CsK5H4F2 (space group #12) by r²SCAN+D3(BJ)-ATM+SOC → ΔH_mix relative to K3H2F (Immm) and Cs3H2F (Immm) 16.38 meV atom⁻¹